DFT results

According to DFT (LDA), polar orthorhombic (Pca21) HfO$_{2}$ with Al on 6.25% of the cation sites and compensating vacancies on 1.56% of the O sites (on a (111) polar-phase template at +1% epitaxial strain, in its own energetically favored orientation, one Hf$_{30}$Al$_{2}$O$_{63}$ quasirandom configuration) (remark: not checked against measurements) has a theoretical band gap (counting any defect levels) of 3.71 eV.
At the DD-PBE0 on r²SCAN+rVV10 geometries level, TiO$_{2}$ (rutile) ((111) epitaxial film at a biaxial misfit strain of +1%, C2/c phase) (remark: not checked against measurements; its symmetry isn't settled) shows a theoretical band gap of 3.03 eV.
At the HSE06 on r²SCAN+rVV10 geometries level, layered hexagonal (held flat) Al0.67Sc0.33N with Ca on 6.25% of the cation sites and compensating vacancies on 2.08% of the N sites (stress-free, one quasi-random Al29Sc16Ca3N47 cell) (remark: this method missed its lab check) shows a theoretical band gap (counting any defect levels) of 1.91 eV.
According to HSE06 on r²SCAN+rVV10 geometries, layered hexagonal (held flat) AlN with In on 8.33% of the cation sites (clamped to the wurtzite phase's (0001) plane at +2% biaxial strain, one quasi-random Al44In4N48 cell) (remark: this method missed its lab check) has a theoretical band gap (counting any defect levels) of 4.13 eV.
At the DFT (LDA) level, h-BN-like AlN with 8.33% La substitution on the cation sublattice, layers constrained to be planar (ε$_{xx}$ = ε$_{yy}$ = -1% referred to the wurtzite phase's (0001) plane, one SQS realization, Al$_{44}$La$_{4}$N$_{48}$) (remark: the same calculation in HSE06 missed its lab check) shows a theoretical band gap (counting any defect levels) of 2.67 eV.
At the DFT-PBEsol level, wurtzite Al$_{0.67}$Sc$_{0.33}$N with Ca on 8.33% of the cation sites and O on 8.33% of the anion sites (zero stress, one Al$_{28}$Sc$_{16}$Ca$_{4}$N$_{44}$O$_{4}$ special quasirandom structure (SQS)) (remark: the same calculation in HSE06 missed its lab check) shows a theoretical band gap (counting any defect levels) of 2.99 eV.
At the HSE06 on r²SCAN+rVV10 geometries level, wurtzite AlN doped with 8.33% Er on the cation sites (zero stress, single Al$_{44}$Er$_{4}$N$_{48}$ SQS, homogeneous polarization switching via the nonpolar h-BN-like phase) (remark: 4f levels left out) shows a theoretical band gap (at the transition state) of 4.10 eV.
According to HSE06 on r²SCAN+rVV10 geometries, tetragonal (P42/nmc) Hf0.5Zr0.5O2 with Ga on 12.5% of the cation sites and compensating vacancies on 3.12% of the O sites (clamped to the polar phase's (001) plane at +2% biaxial strain, in its own lowest orientation, one quasi-random Hf14Zr14Ga4O62 cell) (remark: not checked against measurements; the tetragonal cell is distorted, and is tetragonal only on average) has a theoretical band gap (counting any defect levels) of 5.41 eV.